According to r2SCAN+rVV10 with HSE06 band edges, Cmcm TaB(111) on Im-3 IrAs3(110) (remark: this method failed a lab check: a barrier's change between two metals on one substrate) has an n-type SBH of 1.07 eV and a p-type SBH of -0.34 eV. At the r2SCAN with HSE06's opening level, amorphous SiO2/largely crystalline HfO2 with an oxide layer of 50% Bi and 50% Ge (remark: a learned potential made the glass) shows a calculated slab energy gap (E_c − E_v) of 4.420 eV.